Task: estimate the r²SCAN+U result for HfMoO$_4$ [C2/m, monoclinic].
Answer: stiffness matrix element C$_{11}$ 442 GPa, stiffness matrix element C$_{12}$ 25.4 GPa, stiffness matrix element C$_{13}$ 162 GPa, stiffness matrix element C$_{22}$ 467 GPa, stiffness matrix element C$_{23}$ 169 GPa and stiffness matrix element C$_{33}$ 488 GPa

Q: What does r²SCAN+rVV10 give for hafnium triselenide [P2$_1$/m, monoclinic]?
A: The stiffness matrix element C$_{46}$ is 0.5 GPa.

Q: What does r²SCAN give for Cd3TeO6 [R-3]?
A: The stiffness matrix element C$_{15}$ is 11.4 GPa.

Q: What does r²SCAN give for Ag2MnInS4 [#82]?
A: The stiffness matrix element C$_{16}$ is -0.6 GPa.